rev-vdW-DF2//r2SCAN+rVV10 run on Si(100)-(2×1), with one Cl on each dimer atom, etch step (*Si)2(*SiCl)SiCl → the surface without it + SiCl2(g) (SiCl2 leaving, with its neighbour's Cl; biaxially strained by -2%), 1.14 nm² cell (remark: r2SCAN+rVV10 missed its lab check on barriers; for the first to leave a perfect terrace) finished: Ea = 3.97 eV, overall energy barrier (largest increase from any state to a subsequent one, including desorption) = 4.48 eV
optB88-vdW//r2SCAN+rVV10 run on amorphous SiO2 surface bearing 4.1 OH groups per nm², reaction C3H9OSi* + H* → C3H10OSi at a full inhibitor layer of (diethylamino)trimethylsilane (bound by SiMe3(NEt2) + H* → SiC3H9* + C4H11N; 2.8 per nm²), 1.45 nm² cell (remark: r2SCAN+rVV10 missed its lab check on layers' densities and losses; a lower path may exist; an unconfirmed saddle; one patch of a glass that a learned potential made; the slab has a lower form) finished: Ea = 1.47 eV
HSE06-D3(BJ)//r2SCAN+rVV10 run on bare (10-10) surface of wurtzite ZnO, reaction HfCl4 → HfCl3* + Cl* (dissociative adsorption), 1.34 nm² cell (remark: r2SCAN+rVV10 missed its lab check on barriers) finished: transition-state energy relative to the adsorbed state = 0.41 eV, apparent activation energy (TS relative to the separated reactants) = -3.82 eV, activation energy of the reverse reaction = 0.13 eV
r2SCAN+rVV10 run on amorphous HfO2 surface bearing 6.7 OH groups per nm², reaction C6H11* + H2 → C6H12 + H* at a full inhibitor layer of 3-hexyne (bound by hexyne + H* → C6H11*; 2.5 per nm²), 1.19 nm² cell (remark: this method missed its lab check on layers' densities and losses; a higher saddle may lie on the way; one patch of a glass that a learned potential made) finished: ΔE‡ (from the adsorbed state) = 2.95 eV, apparent barrier (transition state vs. separated reactants) = 2.83 eV
rev-vdW-DF2//r2SCAN+rVV10 run on clean Si(001)-2×1, with one Ge atom in the nearest like top site that isn't bonded to the site, reaction Si2H6(g) → Si2H5* + H* (dissociative adsorption) at the two atoms of one dimer (bare Si and bare Si), 2.36 nm² cell (remark: r2SCAN+rVV10 missed its lab check on barriers) finished: transition-state energy relative to the adsorbed state = 0.28 eV, apparent activation energy (TS relative to the separated reactants) = -0.32 eV, activation energy of the reverse reaction = 1.95 eV, overall barrier height, largest energy difference between any state and a later, higher one = 0.28 eV
HSE06-D3(BJ)//r2SCAN+rVV10 run on bare hexagonal La2O3(0001), reaction MoO2Cl2 → MoO2Cl* + Cl* (dissociative adsorption), 1.20 nm² cell (remark: r2SCAN+rVV10 missed its lab check on barriers; a higher saddle may lie on the way; a lower path may exist; the saddle covers only a later part of the step) finished: transition-state energy relative to the adsorbed state = 0.30 eV, apparent activation energy (TS relative to the separated reactants) = -2.54 eV, activation energy of the reverse reaction = 1.00 eV, overall barrier height, largest energy difference between any state and a later, higher one = 0.30 eV
HSE06-D3(BJ)//r2SCAN+rVV10 with a CCSD(T) cluster correction run on H/Ge(111), reaction SnH4(g) + H* → SnH3* + H2(g) (exchange with a surface group; the two bonds swap partners) at a surface Ge atom, 1.25 nm² cell (remark: not checked against measurements) finished: transition-state energy relative to the adsorbed state = 2.00 eV, apparent activation energy (TS relative to the separated reactants) = 1.75 eV, overall energy barrier including desorption (largest rise from any state to a later one) = 2.00 eV
rev-vdW-DF2//r2SCAN+rVV10 run on β-Si3N4(0001) substrate with reactive-site densities of 6.0 NH2/nm² and 6.0 NH/nm², reaction N-H* + Ru(EtCp)2 → N-Ru(EtCp)* + EtCpH (first ligand exchange), 1.50 nm² cell (remark: r2SCAN+rVV10 missed its lab check on barriers) finished: transition-state energy relative to the adsorbed state = 2.87 eV, apparent activation energy (TS relative to the separated reactants) = 2.23 eV, reverse barrier from the adsorbed products = 0.66 eV, overall energy barrier including desorption (largest rise from any state to a later one) = 2.87 eV